First-principles data

compound, system, method, Cl-In separation at the saddle point (bond formed in the reaction) [Å], Nb-O separation at the saddle point (bond formed in the reaction) [Å], "niobium-chlorine distance in the transition-state geometry, for the bond that breaks [Å]", lower bound on the magnitude of the transition-state imaginary frequency [1/cm]
bare bixbyite-type In2O3(111), "ligand transfer O* + NbCl5 → O-NbCl4* + Cl*, which hands Cl to a top In atom (originally bonded to 5 O), 1.78 nm² cell", r²SCAN+rVV10, 4.03, 3.07, 3.07, 76